{"compound": "AlSb", "space_group": "F-43m", "system": "90° Shockley partial, Burgers vector 1/6⟨112⟩, line along ⟨110⟩, glide plane (111), core structure: glide set, with the double-period reconstruction, dipole array with cores 21 Å apart", "method": "dielectric-dependent r²SCAN hybrid on r²SCAN geometries", "remark": "the same calculation in HSE06 missed its lab check", "E_HOMO − E_VBM(bulk) over both dislocation cores, with bulk Eg = 1.92 eV [eV]": 0.33, "E_LUMO − E_VBM(bulk), lowest over both cores (bulk Eg = 1.92 eV) [eV]": 1.22}
{"compound": "cubic GaP", "space_group": "F-43m", "system": "Frank partial bounding an intrinsic stacking fault, Burgers vector 1/3⟨111⟩, line along ⟨110⟩, fault plane (111), core structure: 5/7 ring, with every atom fourfold, dipole array with cores 16 Å apart", "method": "dielectric-dependent r²SCAN hybrid on r²SCAN geometries", "remark": "the same calculation in HSE06 missed its lab check; the cell has little or no gap, so it may not be converged; an electronic state is unsure", "E_HOMO − E_VBM(bulk) over both dislocation cores, with bulk Eg = 2.35 eV [eV]": 1.03, "E_LUMO − E_VBM(bulk), lowest over both cores (bulk Eg = 2.35 eV) [eV]": 1.25}
{"compound": "cubic Si", "space_group": "Fd-3m", "system": "Frank partial bounding an intrinsic stacking fault, (111) stacking fault bounded by 1/3⟨111⟩ partials running along ⟨110⟩, minimum-energy core found, arrayed dipoles with a core-to-core spacing of 16 Å", "method": "dielectric-dependent r²SCAN hybrid on r²SCAN geometries", "remark": "the same calculation in HSE06 missed its lab check", "E_HOMO − E_VBM(bulk) over both dislocation cores, with bulk Eg = 1.14 eV [eV]": 0.08, "E_LUMO − E_VBM(bulk), lowest over both cores (bulk Eg = 1.14 eV) [eV]": 0.73}
{"compound": "cubic ZnSe", "space_group": "F-43m", "system": "30° Shockley partials, Burgers vector 1/6⟨112⟩, line along ⟨110⟩, glide plane (111), core structure: glide set, unreconstructed, dipole array with cores 19 Å apart", "method": "DFT-r2SCAN", "remark": "the same calculation in HSE06 missed its lab check", "E_HOMO − E_VBM(bulk) over both dislocation cores, with bulk Eg = 1.88 eV [eV]": 0.74, "E_LUMO − E_VBM(bulk), lowest over both cores (bulk Eg = 1.88 eV) [eV]": 1.78}
{"compound": "hexagonal InN", "space_group": "P63mc", "system": "mixed threading dislocation, Burgers vector 1/3⟨11-23⟩, line along [0001], glide plane (1-100), core structure: 5/7 ring, dipole array with cores 21 Å apart", "method": "HSE06 on r²SCAN geometries", "remark": "this method missed its lab check; the cell has little or no gap, so it may not be converged; an electronic state is unsure; bands overlap or are partly filled", "energy of the highest occupied state above the bulk valence band maximum, for a bulk band gap of 0.68 eV [eV]": 0.46, "lowest unoccupied state above the bulk valence band maximum, for a bulk band gap of 0.68 eV [eV]": 0.54}
{"compound": "cubic InP", "space_group": "F-43m", "system": "90° Shockley partials, Burgers vector 1/6⟨112⟩, line along ⟨110⟩, glide plane (111), core structure: glide set, with the single-period reconstruction, dipole array with cores 20 Å apart", "method": "HSE06 on r²SCAN geometries", "remark": "this method missed its lab check", "E_HOMO − E_VBM(bulk) over both dislocation cores, with bulk Eg = 1.36 eV [eV]": 0.61, "E_LUMO − E_VBM(bulk), lowest over both cores (bulk Eg = 1.36 eV) [eV]": 1.29}
{"compound": "C", "space_group": "Fd-3m", "system": "90° Shockley partial, Burgers vector 1/6⟨112⟩, line along ⟨110⟩, glide plane (111), core structure: glide set, with the double-period reconstruction, dipole array with cores 12 Å apart", "method": "DFT-r2SCAN", "remark": "the same calculation in HSE06 missed its lab check", "energy of the highest occupied state above the bulk valence band maximum, for a bulk band gap of 4.38 eV [eV]": 0.01, "lowest unoccupied state above the bulk valence band maximum, for a bulk band gap of 4.38 eV [eV]": 3.88}
{"compound": "CdTe", "space_group": "F-43m", "system": "90° Shockley partial, Burgers vector 1/6⟨112⟩, line along ⟨110⟩, glide plane (111), lowest core structure found, dipole array with cores 21 Å apart", "method": "HSE06 on r²SCAN geometries", "remark": "this method missed its lab check; the cell has little or no gap, so it may not be converged; may be wrong, to judge by measurements", "E_HOMO − E_VBM(bulk) over both dislocation cores, with bulk Eg = 1.52 eV [eV]": 1.12, "E_LUMO − E_VBM(bulk), lowest over both cores (bulk Eg = 1.52 eV) [eV]": 1.36}